DFT results

bare β-Si3N4(0001), band of the C-H stretch of CH2 bonded to C and N (the 2nd highest in wavenumber of 3 such; 3 modes per cell) at the reacting site after the step Hf(NEtMe)4 → Hf(NEtMe)3* + NEtMe*, 1.5 nm² cell by DFT (PBEsol) (remark: not checked against measurements; the product may have lower forms) => integrated IR absorption intensity per cell, polarised along the surface normal 20 km/mol
polar orthorhombic (Pca21) Hf0.5Zr0.5O2 with Mg on 3.12% of the cation sites and compensating vacancies on 1.56% of the O sites, clamped to the polar phase's (111) plane at -2% biaxial strain, in its own lowest orientation, one quasi-random Zr16Hf15MgO63 cell by r2SCAN+rVV10 (remark: not checked against measurements) => pseudocubic lattice parameter, shortest axis 5.013 angstrom, intermediate pseudocubic lattice constant 5.042 angstrom, longest cell edge in the pseudocubic setting 5.196 angstrom
surface reaction CH<sub>3</sub>CH(CH<sub>3</sub>)NCHCHNC(CH<sub>3</sub>)CH<sub>3</sub>_ads → CH<sub>3</sub>CH(CH<sub>3</sub>)NCHCHNC(CH<sub>2</sub>)CH<sub>3</sub>_ads + H_ads on NiAl(110), Al/Ni termination by rev-vdW-DF2 => d<sub>TS</sub>(C-H), breaking bond 1.72 angstrom, magnitude of the TS imaginary frequency with the slab atoms held fixed 684 1/cm, net Bader charge of the adsorbate at the transition state -1.47 e, ZPVE correction to the forward barrier height -0.18 eV
isolated system of one neutral hydrogen atom and one neutral phosphorus atom, lowest electronic state found, head-on collision, by centre-of-mass energy by scalar-relativistic CCSD(T) (remark: not checked against measurements) => r<sub>min</sub> at 1 eV 0.993 angstrom, r<sub>min</sub> at 3 eV 0.932 angstrom, r<sub>min</sub> at 10 eV 0.802 angstrom, r<sub>min</sub> at 30 eV 0.628 angstrom, r<sub>min</sub> at 100 eV 0.4014 angstrom, r<sub>min</sub> at 300 eV 0.228 angstrom